Calculated properties

r²SCAN+rVV10 run on NaB₂F₇ (C2/c, #15) finished: magnetic moment = 0.00 Bohr magnetons per atom
r²SCAN+rVV10 run on Ta(TeO₃)₂Cl (R3̄m, #166) finished: lowest optical phonon frequency ω_opt(Γ) = -62 cm^-1, highest phonon frequency at Γ with the non-analytical term correction = 1033 cm^-1
r2SCAN run on LiPt₃BeZn (P3m1, #156) finished: volume per atom = 12.6 A^3/atom
r²SCAN+rVV10 run on NiPo2 (P-3m1) finished: magnetic moment = 0.00 Bohr magnetons per atom
r²SCAN+D4 run on GaOF (Pmn2₁, #31) finished: ρ = 5.58 g/cm3, decomposition energy ΔEd (compound minus competing phases) = 37 meV per atom
r²SCAN+D4 run on PtHf₂Se₆ (P3̄m1, #164) finished: ΔHf = -1.18 eV per atom
HSE06 run on KLiWO₄ (lithium potassium tungstate) (Cc, #9) finished: calculated VBM–CBM gap = 6.48 eV
r2SCAN run on Mg₅Ga₂Pb (I4/mcm, #140) finished: volume per atom = 22.1 A^3/atom
r²SCAN+D4 run on BiAuBr₆ (C2/c, #15) finished: ΔHf = -0.48 eV per atom
HSE06 run on Ba₂LaAg₅S₆ (C2/m, #12) finished: calculated Eg (direct) = 2.43 eV
r2SCAN run on NaLuGeS₄ (P2₁, #4) finished: ρ = 3.99 g/cm3, decomposition energy ΔEd (compound minus competing phases) = 52 meV per atom, energy of cohesion = 4.32 eV per atom
r²SCAN, averaged at 300 K run on YCuSeS (P3m1, #156) finished: avg. mh* = 0.71 m0
the Wannier-Mott model (on r²SCAN's masses and permittivity) run on RbAu (rubidium auride) (Cmcm, #63) finished: exciton radius in the hydrogenic Wannier-Mott model = 35.1 Å, excitonic binding energy EB from the Mott–Wannier model = 0.026 eV
r2SCAN run on NaCuSb (F4̄3m, #216) finished: width of the transparency window above the lowest plasmon = 0.00 eV, bandwidth of hyperbolic dispersion = 0.00 eV, chroma C* = 54, lightness index L* = 62, a* = 40, color coordinate b* = 36
HSE06 run on PdMo₂O₇ (C2, #5) finished: volume per atom = 23.3 A^3/atom
r2SCAN run on Lu2AgBiTe2 (P-3m1) finished: clamped-ion dielectric permittivity ε(∞) = 12.58